1. ditantalum silicide (Ta2Si) [I4/mcm, no. 140], +2.4% uniaxial strain along [110]: r2SCAN V/N 16.2 A^3/atom